Task: estimate the r²SCAN+rVV10 result for a Cl atom (bonded to Si) of intact adsorbed SiH3Cl on clean TiN(100) (coverage 0.86 per nm²) (remark: at best metastable, as a reacted form is lower).
Answer: bond length Cl-Si 2.17 Å and height above the adsorbate-free surface's top heavy atom 4.0 Å

Q: What does r²SCAN+rVV10 give for a Cl atom (bonded to Si) of intact adsorbed SiMeCl3 on bare Rh(111) slab (coverage 1.01 per nm²) (remark: at best metastable, as a reacted form is lower)?
A: The bond length Cl-Si is 2.03 Å and the height above the adsorbate-free surface's top heavy atom is 5.5 Å.